{"compound": "ligand loss from Ru(acac)(CH3C(O)CHC(CH2)O)* to give Ru(acac)* and CH3C(O)CHC(CH2)O* on Ru(10-11)", "system": "acac: acetylacetonate", "method": "harmonic transition-state theory on rev-vdW-DF2", "remark": "this method missed its lab check on barriers", "log10 of the forward rate constant in s⁻¹ (200 °C)": 0.1, "log10 of the forward rate constant in s⁻¹ (300 °C)": 2.8, "log10 of the forward rate constant in s⁻¹ (400 °C)": 4.7}
{"compound": "free pair of neutral boron and lanthanum atoms", "system": "screened-to-unscreened ratio of the internuclear potential, for the lowest state found", "method": "scalar-relativistic r2SCAN", "remark": "not checked against measurements", "screening function (0.15 Å apart)": 0.338, "screening function (0.2 Å apart)": 0.261, "screening function (0.25 Å apart)": 0.201, "screening function (0.3 Å apart)": 0.159, "screening function (0.35 Å apart)": 0.129, "screening function (0.4 Å apart)": 0.106}
{"compound": "niobium dioxide (NbO2)", "space_group": "I41/a", "method": "r2SCAN+rVV10//rev-vdW-DF2", "remark": "not checked against measurements", "harmonic enthalpy of formation at 298 K (from solid Nb and O2 gas at 1 bar) [eV/atom]": -2.831}
{"compound": "Sc2Pt", "space_group": "Pnma", "system": "r2SCAN cell and atomic positions, with c > a > b", "method": "r2SCAN + SOC + Boltzmann transport with a constant mean free path", "remark": "the same calculation in r2SCAN missed its lab check; so anisotropic that a polycrystal's value can lie far from the mean", "ordinary weak-field Hall coefficient at 295 K (negative if electron-like) (field along a) [×10⁻¹⁰ m³/C]": -4.63, "ordinary weak-field Hall coefficient at 295 K (negative if electron-like) (field along b) [×10⁻¹⁰ m³/C]": -6.46, "ordinary weak-field Hall coefficient at 295 K (negative if electron-like) (field along c) [×10⁻¹⁰ m³/C]": 5.46, "ordinary weak-field Hall coefficient at 295 K (negative if electron-like) (averaged over directions) [×10⁻¹⁰ m³/C]": -1.88}
{"compound": "clean CoSi2(111) with the surface stacking sequence Si/Co/Si", "system": "C atom (in CH3Al; bonded to 3 H and Al) of reacted AlHMe2 (split into CH3Al (on Co and Si), H (on Co and Si) and CH3 (on Si)), θ = 0.91 nm⁻²", "method": "RPBE ΔSCF on r2SCAN+rVV10 geometries", "remark": "not checked against measurements; other products may be lower", "core-level C 1s binding-energy shift (relative to C bonded to 3 H and Al in gaseous AlHMe2, after adding the adsorbate-free surface's work function) [eV]": -1.41}
{"compound": "clean Cu(111) surface", "system": "C atom (bonded to 3 H and C; 2.9 Å above the adsorbate-free surface's top heavy atom) of intact adsorbed AlEt3, θ = 1.14 nm⁻²", "method": "r2SCAN ΔSCF on r2SCAN+rVV10 geometries", "remark": "its lab check passed, but had no case like this", "core-level C 1s binding energy (from the Fermi level, calibrated to one measured line) [eV]": 284.28}
{"compound": "zincblende Ga0.75Sc0.25N with 12.5% In cation substitution", "system": "fully relaxed, single Ga30Sc12In6N48 SQS", "method": "HSE06 on r2SCAN+rVV10 geometries", "remark": "not checked against measurements", "highest filled level relative to the wurtzite phase's (aligned at the anions) [eV]": -0.14, "lowest empty level relative to the wurtzite phase's (aligned at the anions) [eV]": -0.20}
{"compound": "polar Pca2₁ phase of Hf0.5Zr0.5O2 with 6.25 cat.% Ge", "system": "(001) film, equibiaxial strain 0%, one SQS realization, cell contents Hf15Zr15Ge2O64", "method": "GGA-PBEsol", "remark": "not checked against measurements", "mean static permittivity (at fixed strain)": 25.4, "static permittivity normal to the film (at fixed strain)": 27.4, "mean optical permittivity": 5.29, "static permittivity along the long axis a (at fixed strain)": 20.6, "static permittivity along b (at fixed strain)": 28.1, "static permittivity along the polar axis c (at fixed strain)": 27.4}
{"compound": "N_O defect in a-Ga-Zn-O (Ga/Zn = 5/1)", "system": "on a threefold O site with Ga neighbors at 1.82, 1.84 and 1.95 Å in the pristine host, Fermi energy at the conduction band edge, with respect to ½N2 and ½O2", "method": "HISS", "remark": "a learned potential made the glass; not checked against measurements, and a related check on crystals missed; one site in one model; may include the glass's own relaxation; includes a lasting rearrangement of the glass", "formation energy (charge +1) [eV]": 5.76}
{"compound": "an isolated pair of neutral N and Si atoms", "system": "lowest electronic state found, head-on collision, by centre-of-mass energy", "method": "scalar-relativistic CCSD(T)", "remark": "not checked against measurements", "distance of closest approach (at 1000 eV) [Å]": 0.3052}
{"compound": "loss of one O atom from adsorbed HCO to the N/Ti-terminated TiN(100) surface, leaving CH* and O*", "method": "r2SCAN+rVV10//rev-vdW-DF2", "remark": "the same calculation in rev-vdW-DF2 missed its lab check", "activation barrier from the adsorbed reactant [eV]": 0.72}
{"compound": "missing germanium atom near the interface of pseudomorphic Si0.75Ge0.25 on Si(001)", "system": "at a depth of 3.4 Å in the Si0.75Ge0.25 from interface 1, with 2 Ge + 2 Si as nearest neighbors", "method": "r²SCAN", "remark": "one site in one model; includes a wider rearrangement of the stack; the same calculation in HSE06 missed its lab check", "effective correlation energy U (charge +1) [eV]": -0.11, "effective correlation energy U (charge 0) [eV]": 0.61, "effective correlation energy U (charge -1) [eV]": 0.19}